Simulation summary

Calculations on an unsupported (111) film with a thickness of 3.1 nm, made of Cu in Fm-3m, #225 (number of atomic layers N = 15) with RPBE on rescaled r²SCAN geometries (remark: this method missed its lab check on elements' work functions) yield an electron work function of 4.58 eV.
With rev-vdW-DF2, we obtain for SiH₃ on Mo(111) (1.2 nm² surface supercell) (remark: a forced packing, past saturation) a work function at a coverage of 6.7 per nm² of 4.03 eV and an average Bader charge per adsorbate at a coverage of 6.7 nm⁻² of -0.51 e.
With RPBE on rescaled r²SCAN geometries, we obtain for an unsupported (100) film with a thickness of 0.44 nm, made of CoSi₂ in Fm-3m, #225 (3 atomic layers, symmetric Si termination) (remark: this method missed its lab check on elements' work functions) an electron work function of 4.53 eV.
With rev-vdW-DF2, we obtain for pentane-2,4-dionate on the Ru(0001) surface (1.02 nm² cell, acac: acetylacetonate) a work function at a coverage of 1.0 per nm² of 4.53 eV, an average Bader charge per adsorbate at a coverage of 1.0 nm⁻² of -1.05 e, a work function at a coverage of 2.0 per nm² of 3.73 eV, an average Bader charge per adsorbate at a coverage of 2.0 nm⁻² of -0.80 e, a work function at a coverage of 2.9 per nm² of 3.10 eV and an average Bader charge per adsorbate at a coverage of 2.9 nm⁻² of -0.77 e.
Calculations on a free-standing [110] nanowire (d = 1.48 nm) of CuAl₂ in I4/mcm, #140 (102 atoms per unit cell, composition Al₆₈Cu₃₄) with PBEsol on rescaled r²SCAN geometries (remark: this method missed its lab check on elements' work functions) yield an electron work function of 4.29 eV.
Calculations on an unsupported (110) film with a thickness of 0.68 nm, made of WSi₂ in I4/mmm, #139 (3-atomic-layer slab, ordered H adsorption on the top side at a coverage of 5.6 × 10¹⁴ atoms/cm²) with RPBE on rescaled r²SCAN geometries (remark: this method missed its lab check on elements' work functions) yield a (Φ_top + Φ_bottom)/2 of 4.67 eV.
With RPBE on rescaled PBEsol geometries, we obtain for an unsupported (110) film with a thickness of 2.4 nm, made of CoAl in Pm-3m, #221 (number of atomic layers N = 12) (remark: this method missed its lab check on elements' work functions) an electron work function of 4.73 eV.
Calculations on an adlayer of SiH on Co/Si-terminated CoSi(100) (1.17 nm² cell) with rev-vdW-DF2 (remark: the surface itself rearranges) yield a work function at a coverage of 13.7 per nm² of 4.58 eV, an average Bader charge per adsorbate at a coverage of 13.7 nm⁻² of 0.12 e, a work function at a coverage of 14.5 per nm² of 4.55 eV and an average Bader charge per adsorbate at a coverage of 14.5 nm⁻² of 0.10 e.
With rev-vdW-DF2, we obtain for an adlayer of atomic Cl on N/Ti-terminated TiN(100) (1.07 nm² cell) (remark: a forced packing, past saturation) a work function at a coverage of 13.0 per nm² of 5.79 eV, an average Bader charge per adsorbate at a coverage of 13.0 nm⁻² of -0.44 e, a work function at a coverage of 14.9 per nm² of 5.52 eV and an average Bader charge per adsorbate at a coverage of 14.9 nm⁻² of -0.40 e.
With rev-vdW-DF2//r²SCAN+rVV10, we obtain for H-adsorbed Ir(111) (θ = 23.6 H/nm², initially adsorbate-free surface) (surface unit cell of 0.76 nm²) (remark: r2SCAN+rVV10 missed its lab check on level shifts) an E_vac − E_F of 4.82 eV and a change in surface work function compared with the surface before modification of -0.95 eV.
With rev-vdW-DF2, we obtain for an adlayer of Me-amd on Ni/Si-terminated NiSi(010) (axes b < a < c) (1.73 nm² cell, Me-amd: N,N'-dimethylacetamidinate) a work function at a coverage of 2.3 per nm² of 2.22 eV, an average Bader charge per adsorbate at a coverage of 2.3 nm⁻² of -0.95 e, a work function at a coverage of 2.9 per nm² of 2.28 eV, an average Bader charge per adsorbate at a coverage of 2.9 nm⁻² of -1.13 e, a work function at a coverage of 3.5 per nm² of 1.75 eV and an average Bader charge per adsorbate at a coverage of 3.5 nm⁻² of -0.98 e.
With r²SCAN on rescaled PBEsol geometries, we obtain for a free-standing 4.07 nm thick (111) film of Pt in Fm-3m (18 atomic layers) (remark: this method missed its lab check on elements' work functions) an electron work function of 5.78 eV.